Simulation summary

formula & space group & system & theory & result \\
\hline
TiV$_3$O$_8$ & Cmmm, orthorhombic & - & r2SCAN & a-axis length 6.419 angstrom; unit cell dimension b 6.452 angstrom; lattice parameter c 5.735 angstrom \\
Sr$_2$HfTiO$_6$ & I4/m, tetragonal & - & PBEsol & a-axis length 5.610 angstrom; lattice parameter c 8.067 angstrom \\
OsAgS$_3$ & R3c, rhombohedral & - & PBE & a-axis length 6.295 angstrom; lattice parameter c 15.91 angstrom \\
CaZnO2 & P3m1 & - & PBEsol & a-axis length 3.493 angstrom; lattice parameter c 16.33 angstrom \\
SiGe9 & Cm & - & PBEsol & a-axis length 6.915 angstrom; unit cell dimension b 3.994 angstrom; lattice parameter c 16.46 angstrom; theoretical density 5.030 g cm⁻³; mean nearest-neighbor separation 2.437 angstrom; average distance from Si to its 4 nearest neighbors 2.422 angstrom \\
IrAl$_3$ & C2/m, monoclinic & - & PBEsol & a-axis length 8.822 angstrom; unit cell dimension b 2.903 angstrom; lattice parameter c 4.575 angstrom; theoretical density 7.826 g cm⁻³; mean nearest-neighbor separation 2.606 angstrom; ∠(a, c) of the conventional cell 98.45 ° \\
Ge$_3$Si$_3$N$_8$ & P-6, hexagonal & B-on-Si substitution (B$_{Si}$), 1 out of 6 & PBE & a-axis length 7.832 angstrom; lattice parameter c 2.986 angstrom; average of the 4 shortest interatomic distances from the doping site 1.624 angstrom; volume change per atom -2.322 % \\
Sn$_2$S$_3$Te & P3m1, trigonal & P-on-Te substitution (P$_{Te}$), 1 out of 4 & PBE+D3(BJ) & a-axis length 3.707 angstrom; lattice parameter c 12.11 angstrom; average of the 3 shortest interatomic distances from the doping site 2.568 angstrom; volume change per atom -1.386 % \\
SnGe2Si3N8 & C2 & - & PBEsol & a-axis length 9.480 angstrom; unit cell dimension b 6.800 angstrom; lattice parameter c 6.641 angstrom \\
Au2O3 & Fdd2 & F substituting for O (2-fold site), 1 in 18 & PBEsol & a-axis length 10.47 angstrom; unit cell dimension b 12.85 angstrom; lattice parameter c 3.945 angstrom; average of the 2 shortest interatomic distances from the doping site 2.108 angstrom; volume change per atom 0.805 % \\
Ni$_3$Cd$_3$S$_4$ & Pm, monoclinic & - & PBEsol & a-axis length 6.830 angstrom; unit cell dimension b 3.940 angstrom; lattice parameter c 7.485 angstrom; ∠(a, c) of the conventional cell 107.6 ° \\
Ge$_2$SiN$_4$ & P2$_1$/m, monoclinic & Al-on-Ge substitution (Al$_{Ge}$) (site 2 of 2), 1 out of 8 & PBEsol & a-axis length 7.881 angstrom; unit cell dimension b 3.017 angstrom; lattice parameter c 7.919 angstrom; average of the 4 shortest interatomic distances from the doping site 1.844 angstrom; volume change per atom 0.270 % \\